Simulation summary

crystal & symmetry & method & ΔHf [eV/atom] \\
\hline
tetragonal BiLaCaO2F4 & I4mm & PBE0 & -3.30 \\
tetragonal ordered Ba0.5Sr0.5PdBN & P4/nmm & r2SCAN & -0.93 \\
Ti3W10C13 & P-6 & r2SCAN & -0.13 \\
monoclinic WTaY5O12 & C2 & r2SCAN & -3.51 \\